Computed values

HfPd2 [Immm], on the lattice of TaPd2 by r2SCAN meta-GGA -> near-Fermi-level density of states (DOS, window half-width ≈ 0.2 eV) 0.505 states/eV per atom, average electron speed at the Fermi level 5.025 10⁵ m/s, intraband plasma frequency ωp (isotropic average) 5.018 eV, direction-averaged ρλ 11.62 10⁻¹⁶ Ω m²